DFT results

crystal	space group	system	method	remark	average electron effective mass [m₀]
RbCuTiN2	P-4m2, no. 115	uniaxial strain ε = +3% along [100]	GGA-PBEsol	-	0.42
HfZr3O8	P-4m2, no. 115	uniaxial [001] strain of +3.6%, laterally clamped	GGA-PBEsol	-	0.93
InAlO3	R3c, no. 161	-	GGA-PBEsol	-	0.27
TiGeSi2O8	P3m1	at 5 GPa	r²SCAN	doubtful	5.18
HfZrS4	P2/m, no. 10	(100)-plane biaxial strain: +2%	GGA-PBEsol	doubtful	0.65
YGa2Al3N6	P3m1, no. 156	-	GLLB-SC	-	0.27
YAl2N3	P-3m1, no. 164	-	GGA-PBE	-	0.37
LaYSc2O6	Pm, no. 6	pressure: 4.5 GPa	GGA-PBE	-	1.09
SnGeS3Se	P1, no. 1	(001)-plane biaxial strain: +3%	optB86b-vdW	-	0.36
ScInN2	P4/mmm, no. 123	-	GGA-PBEsol	-	0.08
Si5C4Ge	I-4, no. 82	-	GGA-PBE	doubtful	0.25
Al3P2As	P3m1	+2.4% biaxial strain in the (0001) plane, other dimensions held	GGA-PBE	-	0.34
W3MoSe7Te	Cm, no. 8	-	rVV10	doubtful: the k-points may have missed a band edge, or a crossing of bands	0.60
Li6F5Br	P2/m, no. 10	-	GGA-PBE	-	0.72
K3Ta2NbO9	P4/mmm	+6.75% shear strain between [100] and [001]	r²SCAN	-	0.44
GeSiO4	Pmn21, no. 31	(001)-plane biaxial strain: +1.6%	GGA-PBE	-	0.34
Li2H2OS	Pm, no. 6	-	GGA-PBE	-	0.53
W4SSe7	Pm, no. 6	[010]–[001] shear strain: +3.6%	PBE+D3(BJ)	doubtful	0.46
LiInSnO4	Pmc21	-	GGA-PBEsol	-	0.27
BiBr3 (bismuth(III) bromide)	P6322, no. 182	(0001)-plane biaxial strain: -3%	LDA	-	0.55
Ga2Al2GeO8	C2/m	-	GGA-PBEsol	-	0.33
Pb2HfTiO6	P4mm, no. 99	-	r²SCAN	doubtful	0.88
Al2Se3	Cc	-	GGA-PBEsol	-	0.19
paratellurite (tellurium(IV) oxide)	-	uniaxial [110] strain of -3.6%, laterally clamped	GGA-PBE	-	0.65